Computed values

Task: estimate the DFT (PBE) result for GaAl₅As₂P₄ in Cm.
Answer: average distance between As and its 6 nearest neighbours 2.627 Å and average distance between P and its 6 nearest neighbours 2.562 Å

Q: What does DFT (PBEsol) give for TiC₂O₆ in C222?
A: The hole effective mass m_h* harmonically averaged over directions is 1.994 m_e and the ω_max(Γ) of the simulation cell is 1228 cm-1.